First-principles data

thermal ALD of Mo on Mo(110) using Mo(CO)₆ and CH₃OH, doses: 10 Pa for 2 s then 100 Pa for 10 s, with 5 s purges | a mean-field microkinetic model on rev-vdW-DF2 (worse than guessing on published processes) (remark: this model missed its lab check; the model has no sink for the precursor's carbon, so any that stays limits growth; saturation is unsure, as dense layers rebuild the surface; unlimited, CVD-like growth from an endless supply of gas, with solid C favoured) | net Mo growth per cycle at 200 °C 66 atoms/nm² | net Mo growth per cycle at 400 °C 2600 atoms/nm²
thermally activated (plasma-free) ALD of MoSi₂ on tetragonal MoSi₂(112) with Si termination, exposures in the order MoF₆, SiH₄, H₂, doses: 10 Pa for 2 s then 100 Pa for 10 s then 100 Pa for 10 s, with 5 s purges | a mean-field microkinetic model on rev-vdW-DF2 (worse than guessing on published processes) (remark: this model missed its lab check; some by-products' volatility is assumed; saturation is unsure, as dense layers rebuild the surface; no growth of MoSi2; that may be false, as this functional puts deposition too far uphill; not yet steady) | net Mo growth per cycle at 100 °C 0.00 atoms/nm² | net Si growth per cycle at 100 °C -0.014 atoms/nm²
thermal ALD of Mo3Si on Si-terminated Mo3Si(110) from Mo((CH3)3CN)2(N(CH3)2)2, then Si2Cl6, then H2, doses: 10 Pa for 2 s then 100 Pa for 10 s then 100 Pa for 10 s, with 5 s purges | a mean-field microkinetic model on rev-vdW-DF2 (worse than guessing on published processes) (remark: this model missed its lab check; growth from the precursor alone may be false; the model has no sink for the precursor's carbon, so any that stays limits growth; saturation is unsure, as dense layers rebuild the surface; no growth of Mo3Si, with solid Si3N4 favoured; that may be false, as this functional puts deposition too far uphill) | net Mo growth per cycle at 100 °C 0.00 atoms/nm² | net Si growth per cycle at 100 °C 0.00 atoms/nm² | net Mo growth per cycle at 200 °C 0.027 atoms/nm² | net Si growth per cycle at 200 °C 0.055 atoms/nm²